r²SCAN run on TiRuRhSn (space group #216) finished: E_f = -0.63 eV atom⁻¹